DFT results

Calculations on the initial adduct of MoCl₅ with Si(OH)(CH₃)(OSiH₃)₂ in their gas-phase reaction to form Mo(OSi(CH₃)(OSiH₃)₂)Cl₄ and HCl (doublet; second reactant: a molecular model of a silanol beside a methyl; surface modeled: a low-k organosilicate) with r2SCAN-D4//ωB97X-D3(BJ) (remark: not checked against measurements) yield a ΔH_298 with respect to the isolated reactants of -68.8 kJ mol⁻¹. Calculations on the reactant complex of the gas-phase abstraction Ir(MeCp)(cod) + OH → Ir(cyclo[C(CH2)CHCHCHCH])(cod) + H2O (doublet; cod: 1,5-cyclooctadiene) with PW6B95-D3(BJ)//ωB97X-D3(BJ) (remark: not checked against measurements) yield a ΔH_298 with respect to the isolated reactants of -62.7 kJ mol⁻¹. Calculations on the product complex of the gas-phase abstraction InF3 + H → InF2 + HF (doublet) with r2SCAN-D4//ωB97X-D3(BJ) (remark: not checked against measurements) yield a ΔH_298 with respect to the isolated reactants of -199.2 kJ mol⁻¹. With PW6B95-D3(BJ)//ωB97X-D3(BJ), we obtain for the prereactive complex for Mo(CO)₅(g) + Si(OH)(NH₂)₃(g) → MoH(OSi(NH₂)₃)(CO)₅(g) (singlet; second reactant: a molecular model of a silanol on nitride; surface modeled: silicon nitride) (remark: not checked against measurements) a ΔH_298 with respect to the isolated reactants of -123.4 kJ mol⁻¹. With ωB97M-V//ωB97X-D3(BJ), we obtain for the reactant complex of the gas-phase reaction Ru(C2H5)Cp(CO)2 + Si(OH)(OSiH3)3 → RuCp(OH)(CO)2 + Si(OSiH3)3(CH2CH3) (singlet; second reactant: a molecular model of a lone silanol; surface modeled: silica) (remark: not checked against measurements) a ΔH_298 with respect to the isolated reactants of -29.1 kJ mol⁻¹. With r2SCAN-D4//ωB97X-D3(BJ), we obtain for the reactant complex of the gas-phase ligand exchange Ni(CH2CHCH2)Cp + Al(CH3)2Cl → NiCpCl + Al(CH2CHCH2)(CH3)2 (singlet state) (remark: not checked against measurements; spin-contaminated) a ΔH_298 with respect to the isolated reactants of -33.5 kJ mol⁻¹. Calculations on the reactant complex of the gas-phase reaction Al(CH3CH(CH3)O)(CH3)2 + Si(OH)(OSiH3)3 → Al(OSi(OSiH3)3)(CH3)2 + CH3CH(CH3)OH (singlet; second reactant: a molecular model of a lone silanol; surface modeled: silica) with PW6B95-D3(BJ)//ωB97X-D3(BJ) (remark: not checked against measurements) yield a ΔH_298 with respect to the isolated reactants of -100.0 kJ mol⁻¹. With PBE0-D3(BJ)//ωB97X-D3(BJ), we obtain for the reactant complex of the gas-phase ligand exchange CoCp(CO)2 + AlH3 → CoH(CO)2 + AlH2Cp (singlet) (remark: not checked against measurements) a ΔH_298 with respect to the isolated reactants of -63.4 kJ mol⁻¹. With r2SCAN-D4//ωB97X-D3(BJ), we obtain for the reactant complex of the gas-phase reaction Si(CH3)3(OCH3) + Si(OOH)(OSiH3)3 → Si(CH3)3(OOSi(OSiH3)3) + CH3OH (singlet; second reactant: a molecular model of a hydroperoxide; surface modeled: silica) (remark: not checked against measurements) a ΔH_298 with respect to the isolated reactants of -46.4 kJ mol⁻¹. With ωB97M-V//ωB97X-D3(BJ), we obtain for an intermediate of the gas-phase ligand exchange Co(acac)2 + BH3 → CoH(acac) + BH2OC(CH3)(CHC(CH3)(O)) (quartet, with both the old and the new bonds; acac: acetylacetonate) (remark: not checked against measurements) a ΔH_298 with respect to the isolated reactants of -81.6 kJ mol⁻¹. With PBE0-D3(BJ)//ωB97X-D3(BJ) (ωB97X-V for some structures), we obtain for the reactant complex of the gas-phase oxidative addition CoCp(CO) + SiH2Cl2 → Co(SiH2Cl)CpCl(CO) (triplet) (remark: not checked against measurements) a ΔH_298 with respect to the isolated reactants of -14.6 kJ mol⁻¹. Calculations on the reactant complex of the gas-phase oxidative addition Ru(chd)(CO)2 + H2O → RuH(chd)(OH)(CO)2 (singlet; chd: 1,3-cyclohexadiene) with ωB97M-V//ωB97X-D3(BJ) (remark: not checked against measurements) yield a ΔH_298 with respect to the isolated reactants of -53.1 kJ mol⁻¹. With ωB97M-V//ωB97X-D3(BJ), we obtain for the reactant complex (RC) for HfI₄ + Si(O)(OSiH₃)₂ → Hf(OSiI(OSiH₃)₂)I3 (gas phase) (singlet; second reactant: a molecular model of a silanone, which is an Si=O; surface modeled: silica) (remark: not checked against measurements) a ΔH_298 with respect to the isolated reactants of -91.6 kJ mol⁻¹. With PW6B95-D3(BJ)//ωB97X-D3(BJ), we obtain for an intermediate of the gas-phase silylation Ir(acac)(CO)2 + SiHCl3 → Ir(SiCl3)(CO)2 + Hacac (singlet, whose only reacting bonds are the old Ir-O and the new Ir-Si; Hacac: acetylacetone (enol), acac: acetylacetonate) (remark: not checked against measurements) a ΔH_298 with respect to the isolated reactants of -43.4 kJ mol⁻¹. Calculations on the product complex of the gas-phase protolysis Ru(C2H5)Cp(CO)2 + HI → Ru(C2H5)I(CO)2 + CpH (singlet) with PBE0-D3(BJ)//ωB97X-D3(BJ) (remark: not checked against measurements) yield a ΔH_298 with respect to the isolated reactants of 0.4 kJ mol⁻¹. With PW6B95-D3(BJ)//ωB97X-D3(BJ), we obtain for the product complex of the gas-phase ligand exchange Nb((CH3)3CN)(N(CH3)2)3 + AlH3 → NbH((CH3)3CN)(N(CH3)2)2 + AlH2(N(CH3)2) (singlet state) (remark: not checked against measurements) a ΔH_298 with respect to the isolated reactants of -188.1 kJ mol⁻¹. With PW6B95-D3(BJ)//ωB97X-D3(BJ), we obtain for the initial adduct of WCl₅ with Si(OOH)(OSiH₃)₃ in their gas-phase reaction to form W(OOSi(OSiH₃)₃)Cl₄ and HCl (doublet; second reactant: a molecular model of a hydroperoxide; surface modeled: silica) (remark: not checked against measurements; strong spin-orbit coupling is left out) a ΔH_298 with respect to the isolated reactants of -88.9 kJ mol⁻¹. Calculations on the product complex of the gas-phase ligand exchange TiI4 + Al(CH3)3 → Ti(CH3)I3 + Al(CH3)2I (singlet) with r2SCAN-D4//ωB97X-D3(BJ) (remark: not checked against measurements) yield a ΔH_298 with respect to the isolated reactants of -33.5 kJ mol⁻¹. With ωB97M-V//ωB97X-D3(BJ), we obtain for the entrance-channel complex of the gas-phase PtCl₂(CO) + CH₄ → PtH(CH₃)Cl₂(CO) oxidative addition (singlet state) (remark: not checked against measurements) a ΔH_298 with respect to the isolated reactants of -54.1 kJ mol⁻¹. Calculations on the product complex of the gas-phase ligand exchange Al(N(CH3)2)3 + Al(CH3)3 → Al(N(CH3)2)2(CH3) + Al(N(CH3)2)(CH3)2 (singlet state) with r2SCAN-D4//ωB97X-D3(BJ) (remark: not checked against measurements) yield a ΔH_298 with respect to the isolated reactants of -240.8 kJ mol⁻¹. Calculations on the reactant complex of the gas-phase reaction Al(CH3CH(CH3)O)(CH3)2 + B(OH)(OSiH3)2 → Al(OB(OSiH3)2)(CH3)2 + CH3CH(CH3)OH (singlet; second reactant: a molecular model of boron's hydroxyl; surface modeled: silica) with PW6B95-D3(BJ)//ωB97X-D3(BJ) (remark: not checked against measurements) yield a ΔH_298 with respect to the isolated reactants of -120.8 kJ mol⁻¹. With PW6B95-D3(BJ)//ωB97X-D3(BJ), we obtain for the entrance-channel complex of the gas-phase NbF₅ + SiH₂Cl₂ → Nb(SiHCl₂)F₄ + HF silylation (singlet state) (remark: not checked against measurements) a ΔH_298 with respect to the isolated reactants of -24.5 kJ mol⁻¹. With ωB97M-V//ωB97X-D3(BJ), we obtain for an intermediate in the gas-phase ligand metathesis WO₂Cl₂ + BH₃ → WH(O)₂Cl + BH₂Cl (singlet, whose only reacting bonds are the old W-Cl and the new W-H, off the path) (remark: not checked against measurements) a ΔH_298 with respect to the isolated reactants of -99.4 kJ mol⁻¹. Calculations on the reactant complex of the gas-phase ligand exchange WO2Cl2 + SiH3N(CH3)2 → WO2(N(CH3)2)Cl + SiH3Cl (singlet state) with ωB97M-V//ωB97X-D3(BJ) (remark: not checked against measurements) yield a ΔH_298 with respect to the isolated reactants of -75.7 kJ mol⁻¹.